- Y6Co2Zn [Immm, #71], substitutional hafnium on the yttrium site (Hf_Y) (13-fold site), 1 of 24 replaced: SG4 (remark: doubtful: it includes the strain energy of another functional's geometry) energy of substitution 0.25 eV
- BaRhPt2Ga4 [R-3m, #166], substitutional palladium on the rhodium site (Pd_Rh), 1 of 4 replaced: r2SCAN+SOC energy of substitution 0.14 eV